- Ti2TaNbCo8 [R3m, rhombohedral]: PBEsol volume 12 Å³/atom